Simulation summary

- Cu₂CoS₃ (Pmmn, no. 59), uniaxially strained by +1% along [001]: PET-MAD-S 1.6 (machine-learned potential) strain-induced change in total energy 0.109 meV per atom, uniaxial normal stress (compression negative) 0.267 GPa
- Ba2TiSnO6 (Fm-3m), -0.75% biaxial strain in the (001) plane: PBEsol strain-induced change in total energy 1.754 meV per atom, mean in-plane stress (negative in compression) -2.572 GPa
- Ga₆NP₅ (P3m1, no. 156), (0001) in-plane biaxial strain of +0.5%: r²SCAN strain-induced change in total energy 0.592 meV per atom, mean in-plane stress (negative in compression) 1.037 GPa
- V2MoSn (Ama2), +0.75% biaxial strain in the (010) plane: PET-OMat-S (machine-learned potential) strain-induced change in total energy 1.301 meV per atom, mean in-plane stress (negative in compression) 1.838 GPa